Simulation summary

* As2Ga2InSb(010) surface in Cm, 4.2 Å thick film: PET-OMat-S (machine-learned potential) surface energy 0.4 J/m²
* SrScAgSSe2 in Cmcm, (110) surface, 3.8 Å film: HSE06 hybrid DFT surface energy 0.6 J/m²
* Al2OY4(100) surface in I4/mmm, 11.4 Å thick film: DFT-LDA (remark: doubtful: it includes the strain energy of another functional's geometry) surface energy 1.3 J/m²
* V3W5(110) surface in P4/mmm, 4.4 Å thick film: r2SCAN meta-GGA surface energy 3.3 J/m²